{"formula": "Cs2Pb2STe2", "sg": "C2/m", "case": "neutral Cs vacancy, 28-atom cell, from the pure elements", "xc": "hybrid DFT (HSE06)", "remark": "doubtful: it includes the strain energy of another functional's geometry", "ΔEf [eV]": 2.34}
{"formula": "monoclinic Rb₄Cu₃AuO₈", "sg": "Cm", "xc": "DFT (r2SCAN)", "formation energy [eV per atom]": -1.09}
{"formula": "quadruple perovskite CaCu3Mn4O12", "sg": "Im-3", "case": "neutral Ca-on-Cu antisite, 40-atom cell, from the pure elements", "xc": "r2SCAN+rVV10", "remark": "doubtful: the cells may be in different spin or electronic states, so their differences needn't come from the stated change", "ΔEf [eV]": -4.89}
{"formula": "monoclinic V₈AlGe₂", "sg": "C2/m", "xc": "HISS", "electronic DOS in a window of about ±0.4 eV centered on the Fermi energy [states/eV per atom]": 0.416}
{"formula": "tetragonal LaCu₂Zn₂", "sg": "I4/mmm", "xc": "HISS", "electronic DOS in a window of about ±0.4 eV centered on the Fermi energy [states/eV per atom]": 0.516}
{"formula": "orthorhombic VNi₂Zn", "sg": "Cmmm", "xc": "DFT (PBEsol)", "average volume per atom [Å³ per atom]": 11.5}
{"formula": "rhombohedral Al₅As₂Sb₃(112̄0) surface", "sg": "R3m", "case": "6.3 Å film", "xc": "SOGGA", "remark": "doubtful: it includes the strain energy of another functional's geometry", "specific surface energy [J/m^2]": 0.69}
{"formula": "rhombohedral SrCaIrRh₃", "sg": "R3m", "xc": "PET-OMAD-S (machine-learned potential)", "average volume per atom [Å³ per atom]": 17.9}